Simulation summary

| Compound | Case | Theory | Remark | TS energy shift, covered minus clean surface, gas-referenced [eV] |
|---|---|---|---|---|
| reaction Pt(CH3)3(Cp)* → Pt(CH2)(CH3)2(Cp)* + H* on Si-terminated PtSi(011) (axes b < a < c) precovered with 3.8 CH3 per nm² | A = 1.58 nm² | r²SCAN+rVV10//rev-vdW-DF2 | the same calculation in rev-vdW-DF2 missed its lab check on clean surfaces' barriers; it binds differently on the clean surface | 0.26 |
| reaction Rh(CH2CHCHCH2)(Cp)* → Rh(Cp)* + CH2CHCHCH2* on Rh(211) precovered with 11.2 H per nm² | A = 1.78 nm² | optB88-vdW//rev-vdW-DF2 | the same calculation in rev-vdW-DF2 missed its lab check on clean surfaces' barriers; it binds differently on the clean surface | 1.11 |
| reaction Ni(CH2CHCH2)(Cp)* → Ni(CH2CHCH)(Cp)* + H* on Ni-terminated δ-Ni2Si(100) (axes b < a < c) precovered with 13.4 Si per nm² | A = 1.05 nm² | r²SCAN+rVV10//rev-vdW-DF2 | the same calculation in rev-vdW-DF2 missed its lab check on clean surfaces' barriers; the surface itself rearranges; it binds differently on the clean surface | 2.04 |
| AlH(CH3)2* dissociating to Al(CH3)2* + H* on Al/Ni-terminated NiAl(110) at 2.4 acac/nm² | 1.64 nm² cell, acac: acetylacetonate | r²SCAN+rVV10//rev-vdW-DF2 | the same calculation in rev-vdW-DF2 missed its lab check on clean surfaces' barriers; the clean surface's cell may differ in width | 0.17 |
| CH3OH(ads) → CH3O(ads) + H(ads) on Ir(111) with 1.9 nm⁻² of preadsorbed hexafluoroacetylacetonate | 1.61 nm² cell, hfac: hexafluoroacetylacetonate | r²SCAN+rVV10//rev-vdW-DF2 | the same calculation in rev-vdW-DF2 missed its lab check on clean surfaces' barriers; the barrier may be too high, as the path starts above the reactants' lowest state; the clean surface's cell may differ in width | 0.02 |
| SiH3Cl* → SiH2Cl* + H* on F-precovered, Si-terminated Mo3Si(110) (17.7 F/nm²) | A = 1.35 nm² | r²SCAN+rVV10//rev-vdW-DF2 | the same calculation in rev-vdW-DF2 missed its lab check on clean surfaces' barriers; the surface itself rearranges; the layer rearranges into a higher form than its reference, and a lower one may exist; it binds differently on the clean surface | 4.51 |
| reaction Cu(P(CH3)3)(acac)* → Cu(P(CH3)3)* + acac* on Al-terminated θ-CuAl2(001) precovered with 5.5 CH3 per nm² | 1.83 nm² cell, acac: acetylacetonate | rev-vdW-DF2 | this method missed its lab check on clean surfaces' barriers; the surface itself rearranges; the layer rearranges into a higher form than its reference, and a lower one may exist; only an estimate, as no saddle converged; the clean surface's value is doubtful | 0.74 |
| reaction RuCl4* + Si* → RuCl3* + SiCl* on Ru(0001) precovered with 11.8 Si per nm² | A = 1.02 nm² | optB88-vdW//rev-vdW-DF2 | the same calculation in rev-vdW-DF2 missed its lab check on clean surfaces' barriers; the layer has a lower arrangement that the search missed; the barrier may be too high, as the path starts above the reactants' lowest state; the surface itself rearranges; a lower path, on which other bonds change too, may exist; only an estimate, as no saddle converged | 1.92 |
| reaction MoO2Br2* + Al* → MoO2Br* + AlBr* on Mo(110) precovered with 14.3 Al per nm² | A = 1.12 nm² | r²SCAN+rVV10//rev-vdW-DF2 | the same calculation in rev-vdW-DF2 missed its lab check on clean surfaces' barriers | 1.64 |
| dissociation of Ta(CH3)3Cl2* into Ta(CH3)3Cl* and Cl* on the Al-terminated Al3Ta(110) surface precovered with 17.2 Al atoms/nm² | A = 1.4 nm² | rev-vdW-DF2 | this method missed its lab check on clean surfaces' barriers; it binds differently on the clean surface | 0.13 |
| reaction cyclo[C(CHCH2)CHCHCHCH]* → cyclo[C(CCH2)CHCHCHCH]* + H* on Ru/Si-terminated CsCl-type RuSi(110) precovered with 14.4 Si per nm² | A = 0.97 nm² | rev-vdW-DF2 | this method missed its lab check on clean surfaces' barriers; the barrier may be too high, as the path starts above the reactants' lowest state; the surface itself rearranges; the layer rearranges into a higher form than its reference, and a lower one may exist | 0.62 |
| surface step Al(CH3)2Cl(ads) → Al(CH3)Cl(ads) + CH3(ads) on Al/Sc-terminated Al3Sc(111) with a preadsorbed Cp coverage of 3.0 nm⁻² | A = 2.03 nm² | optB88-vdW//rev-vdW-DF2 | the same calculation in rev-vdW-DF2 missed its lab check on clean surfaces' barriers; the surface itself rearranges; may include a further rebuilding of the surface; the clean surface's cell may differ in width | 0.87 |
| the reaction SiH2I2* → SiH2I* + I* on Co/Si-terminated CoSi(100) precovered with 2.6 acac per nm² | 1.56 nm² cell, acac: acetylacetonate | RPBE//rev-vdW-DF2 | the clean surface's cell may differ in width | 1.54 |
| Si3H8* + Br* → SiH3SiH2SiH2* + HBr* step on Si-terminated MoSi2(112) (tetragonal phase) at 6.5 nm⁻² Br precoverage | A = 1.24 nm² | RPBE//rev-vdW-DF2 | the layer has a lower arrangement that the search missed; the barrier may be too high, as the path starts above the reactants' lowest state; the surface itself rearranges; the layer rearranges into a higher form than its reference, and a lower one may exist | 2.54 |
| Co(CH2CHCH2)(CO)3* → Co(CH2CHCH)(CO)3* + H* on Cl-precovered, Si-terminated CoSi2(111) (8.1 Cl/nm²) | A = 1.49 nm² | rev-vdW-DF2 | this method missed its lab check on clean surfaces' barriers; the barrier may be too high, as the path starts above the reactants' lowest state; the layer rearranges into a higher form than its reference, and a lower one may exist; it binds differently on the clean surface | 2.17 |
| SiH3N(CH3)2* → N(CH3)2* + SiH3* on C54-TiSi2(111) (Si-terminated) with 17.6 Ti/nm² preadsorbed | A = 1.36 nm² | optB88-vdW//rev-vdW-DF2 | the same calculation in rev-vdW-DF2 missed its lab check on clean surfaces' barriers; the program warned about an electronic state; the clean surface's value is doubtful | -1.83 |
| reaction Al(N(CH3)2)2(CH3)* → Al(N(CH3)2)(CH3)* + N(CH3)2* on Al-terminated Al3Ti(110) precovered with 8.6 C per nm² | A = 1.4 nm² | r²SCAN+rVV10//rev-vdW-DF2 | the same calculation in rev-vdW-DF2 missed its lab check on clean surfaces' barriers; the layer has a lower arrangement that the search missed; the surface itself rearranges; counts from the reactant's rearranged layer; may include a further rebuilding of the surface; it binds differently on the clean surface | -1.99 |
| surface step Ir(CH2CHCH)* → Ir* + CH2CHCH* on the Al/Ir-terminated (110) facet of IrAl at 5.9 Al(CH3)/nm² precoverage | A = 1.02 nm² | optB88-vdW//rev-vdW-DF2 | the same calculation in rev-vdW-DF2 missed its lab check on clean surfaces' barriers; the clean surface was searched harder than the layer; the saddle is mainly another motion than the bond's breaking | 0.00 |
| bond scission in Si3H8* to give SiH3SiH2* and SiH3* on Si-terminated NbSi2(10-12) with a pre-existing Br adlayer of 6.5 atoms per nm² | A = 1.53 nm² | RPBE//rev-vdW-DF2 | the surface itself rearranges; the layer rearranges into a higher form than its reference, and a lower one may exist; only an estimate, as no saddle converged; it binds differently on the clean surface; the clean surface's value is doubtful | 3.95 |
| Al(CH3)3* → Al(CH3)2* + CH3* step on a mixed Al/Co-terminated CoAl(110) slab carrying 6.6 co-adsorbed CH3 per nm² beforehand | A = 0.91 nm² | r²SCAN+rVV10//rev-vdW-DF2 | the same calculation in rev-vdW-DF2 missed its lab check on clean surfaces' barriers; the layer rearranges into a higher form than its reference, and a lower one may exist; only an estimate, as no saddle converged; the slab's lower magnetic state isn't used; it binds differently on the clean surface; DFT didn't follow the whole path; the clean surface's value is doubtful | 2.52 |
| reaction Ru(C6H6)(chd)* → Ru(cyclo[CCHCHCHCHCH])(chd)* + H* on Al-terminated RuAl(100) precovered with 1.9 CH3CH(CH2)CH3 per nm² | 1.61 nm² cell, chd: 1,3-cyclohexadiene | rev-vdW-DF2 | this method missed its lab check on clean surfaces' barriers; the barrier may be too low, as DFT didn't follow the whole path; it binds differently on the clean surface | -0.31 |
| bond scission in Ta(CH3)3Cl2* to give Ta(CH3)2Cl2* and CH3* on Si-terminated TaSi2(10-12) with a pre-existing H adlayer of 13.8 atoms per nm² | A = 1.53 nm² | RPBE//rev-vdW-DF2 | the surface itself rearranges; it binds differently on the clean surface | 0.54 |
| the reaction SiH3CH3* → SiH2CH3* + H* on Ni/Si-terminated NiSi(111) precovered with 1.3 iPr-amd per nm² | 1.54 nm² cell, iPr-amd: N,N'-diisopropylacetamidinate | RPBE//rev-vdW-DF2 | only an estimate, as no saddle converged; the clean surface's cell may differ in width | 0.61 |
| reaction Ti(CH3)Cl3* → Ti(CH2)Cl3* + H* on Al-terminated γ-TiAl(110) precovered with 3.7 CH3CH(CH2)CH3 per nm² | A = 1.37 nm² | rev-vdW-DF2 | this method missed its lab check on clean surfaces' barriers; the barrier may be too high, as the path starts above the reactants' lowest state; the surface itself rearranges; the layer rearranges into a higher form than its reference, and a lower one may exist; may include a further rebuilding of the surface | 1.04 |